Calculated properties

Compound	Symmetry	System	Functional	Result
Sn3Ge4Se2Te5	Cm	neutral Sn-on-Se antisite (next to 3 Ge and 3 Sn), 42-atom cell	HSE06	theoretical HOMO-LUMO gap 0.000 eV
chalcopyrite MgGeP2	-	Rh_Ge center, 1-in-8 replacement	HSE12	theoretical HOMO-LUMO gap 0.000 eV; net spin magnetic moment per cell 1 μB; maximum spin magnetic moment on a single atom 0.401 μB